Compound & Case & Method & Remark & Result \\
\hline
otherwise hydrogen-terminated Si(110) surface & reaction SiH2CH3* + H* → SiH2* + CH4(g) (elimination from an adsorbed fragment; the group's CH3 leaves with the other site's H) at two bonded surface atoms (Si-SiH2CH3 and Si-H), in-plane supercell area of 1.25 nm² & transition-state theory on HSE06-D3(BJ)//r²SCAN+rVV10 with a CCSD(T) cluster correction & not checked against measurements & log10 of the rate constant of crossing the barrier in s⁻¹ (400 °C) -9.3; log10 of the rate constant of crossing the barrier in s⁻¹ (600 °C) -4.0; log10 of the rate constant of crossing the barrier in s⁻¹ (800 °C) -0.7; log10 of the rate constant of crossing the barrier in s⁻¹ (1000 °C) 1.6 \\
otherwise H-covered Si(001)-2×1 & reaction Si2H5* + H* → SiH2* + SiH4(g) (elimination from an adsorbed fragment; the group's SiH3 leaves with the other site's H) at neighbouring atoms of two dimers in one row (Ge-Si2H5 and Ge-H), 2.36 nm² cell & transition-state theory on r²SCAN+rVV10 & not checked against measurements & log10 of the rate constant of crossing the barrier in s⁻¹ (400 °C) -3.1; log10 of the rate constant of crossing the barrier in s⁻¹ (600 °C) 0.8; log10 of the rate constant of crossing the barrier in s⁻¹ (800 °C) 3.2; log10 of the rate constant of crossing the barrier in s⁻¹ (1000 °C) 4.9 \\
α-cristobalite SiO2(101) with 4.9 single silanols per nm² & reaction O-AlMe(OiPr)* + H2O + H2O → O-Al(OH)(OiPr)* + CH4 + H2O (co-reactant's ligand exchange; following O-H* + AlMe2(OiPr) → O-AlMe(OiPr)* + CH4; the grafted Al is bonded to one O and one OH of the surface), 1.63 nm² cell & transition-state theory on HSE06-D3(BJ)//r²SCAN+rVV10 & r2SCAN+rVV10 missed its lab check on barriers & log10 of the rate constant of crossing the barrier in s⁻¹ (from the adsorbed state, 100 °C) -2.4; log10 of the rate constant of crossing the barrier in s⁻¹ (from the adsorbed state, 200 °C) 0.6; log10 of the rate constant of crossing the barrier in s⁻¹ (from the adsorbed state, 300 °C) 2.6; log10 of the rate constant of crossing the barrier in s⁻¹ (from the adsorbed state, 400 °C) 4.0 \\